Calculated properties

1. reaction Ni(CH3CH(CH2)CH3)(tmeda)Cl* → Ni(tmeda)Cl* + CH3CH(CH2)CH3* on Al-terminated NiAl(100), tmeda: tetramethylethylenediamine: harmonic transition-state theory on r2SCAN+rVV10//rev-vdW-DF2 (remark: the same calculation in rev-vdW-DF2 missed its lab check on barriers; no saddle, as the path falls straight to the products; further bonds break past the saddle) lg(k_fwd/s⁻¹) at 200 °C 13.0, lg(k_fwd/s⁻¹) at 300 °C 13.1, lg(k_fwd/s⁻¹) at 400 °C 13.1, log10(k_rev/s⁻¹) at 300 °C, per site at unit coverages -16.3
2. Ni3Si (No. 221), tantalum dopant on a nickel site: RPBE on r2SCAN geometries (remark: not checked against measurements) dissolution energy of Ta with elemental bulk Ta and Ni as reference states 0.88 eV
3. Ge on Hf's site in amorphous Hf41Si11N48, mean over sites: DFT (r2SCAN) (remark: not checked against measurements; a learned potential made the glass; some hops differ from the host atom's; sites were chosen for an easy hop of the host's atom) binding energy with an adjacent hafnium vacancy, positive when binding is favorable -0.38 eV, vacancy-assisted diffusion activation energy measured from the Hf self-diffusion value (difference of migration barriers, less the binding to the vacancy) -0.97 eV
4. amorphous mixed oxide of indium, gallium and zinc in the atomic proportions 2:1:3, O atom (bonded to 2 In and 2 Zn; 3.60 Å from the defect) at interstitial H (charge +1; as a hydroxyl; nearest metals Zn at 2.4 Å, Ga at 2.4 Å, In at 2.4 Å, Zn at 2.6 Å and In at 2.7 Å): DFT (r2SCAN) (remark: not checked against measurements; a learned potential made the glass; includes a lasting rearrangement of the glass; without the cell's charged background, about 0.2 eV higher per unit of positive charge; with the core hole its sign may differ) O 1s BE shift (initial state only) vs. mean O BE of the defect-free film -0.02 eV, initial-state ΔBE(O 1s) vs. the same atom without the defect 0.32 eV
5. α-cristobalite SiO2(101) with 4.9 single silanols per nm², band of the Si-O stretch of OH bonded to Si (one mode per cell) at the reacting site after the step La-O-H* + Hf(NMe2)4 → La-O-Hf(NMe2)3* + HNMe2 (earlier: LaCp3 binds at O-H and loses Cp as CpH, then H2O replaces the grafted group's Cp with OH, releasing CpH (twice)), 1.6 nm² cell: DFT-PBEsol (remark: not checked against measurements; another conformer than in r2SCAN+rVV10; other bonds also changed, which the equation doesn't show; the product may have lower forms) surface-normal component of the infrared intensity per cell 13 km/mol
6. B3-type AlN with cation-site occupancies of 16.7% Be and 16.7% Zr, stress-free, one quasi-random Al32Be8Zr8N48 cell: DFT-PBEsol (remark: not checked against measurements) unit-cell parameter a 4.415 angstrom
7. monoclinic ZrO2 (P21/c), Mo on Zr's site, charge -1, spin 3/2, about C1 symmetry, nucleus: Mo with 6 O at 2.03 to 2.25 Å, part of the defect and with the most spin: hybrid DFT (HSE06) spin-up minus spin-down electron count in the atom's Voronoi cell 2.439 electrons, s-orbital spin population in the atom's PAW sphere 0.009 electrons, spin-up minus spin-down p occupation in the atom's PAW sphere -0.003 electrons, atomic d spin population ρd (PAW sphere) 2.165 electrons, f component of the site's PAW-sphere spin magnetisation 0.002 electrons
8. an O vacancy with added NH near the interface of orthorhombic Hf0.5Zr0.5O2(100) on amorphous Al2O3, 0.0 Å into the amorphous Al2O3 from interface 1: DFT (r2SCAN) (remark: one site in one model; this method missed its lab check) N–H bond length in charge state 0 1.026 angstrom, harmonic N-H stretch frequency at charge 0 3266 cm^-1, N-H stretching-mode wavenumber including anharmonicity, charge state 0 3053 cm^-1, harmonic N-D bond-stretching wavenumber, charge state q = 0 2386 cm^-1, anharmonic N-D stretch wavenumber at charge state 0 2273 cm^-1
9. aqueous conversion of [La(C2O4)(OH)(H2O)5] (distorted dodecahedral, singlet, ligand bound by 2 carboxyl O) to [La(C2O4)(OH)(H2O)4] (pentagonal bipyramidal, singlet, ligand bound by 2 carboxyl O), balanced by liquid water; ligand, in any protonation state: oxalate: ωB97M-V/SMD//B3LYP-D4 with no outer waters (remark: not checked against measurements) standard Gibbs free energy change at 25 °C -6.6 kJ/mol
10. NbB2 (No. 191), iron dopant on a niobium site: DFT (r2SCAN) (remark: not checked against measurements; the ideal crystal is unstable in this method) dissolution energy of Fe with elemental bulk Fe and Nb as reference states 2.16 eV
11. p(2×1)-O/Mo(110) (0.5 ML, threefold hollow), O atom (in ClMoO2; bonded to Mo, and to Mo of the surface) of the adsorbed product of the step MoO2Cl2 → MoO2Cl* + Cl*, coverage 0.89 per nm²: r2SCAN ΔSCF on r2SCAN+rVV10 geometries (remark: its lab check passed, but had no case like this; the product may have lower forms) O 1s binding energy (referenced to the Fermi level, calibrated to one measured line) 530.13 eV
12. p(2×1)-O/W(110) (0.5 ML, threefold hollow), surface O atom (bonded to 3 W, and to Ti of the adsorbate; 0.1 Å above the adsorbate-free surface's top heavy atom; one of 2 alike) beside the adsorbed product of the step Ti(NMe2)4 → Ti(NMe2)3* + NMe2*, coverage 0.88 per nm²: r2SCAN ΔSCF on r2SCAN+rVV10 geometries (remark: its lab check passed, but had no case like this; the product may have lower forms) O 1s binding energy (referenced to the Fermi level, calibrated to one measured line) 531.03 eV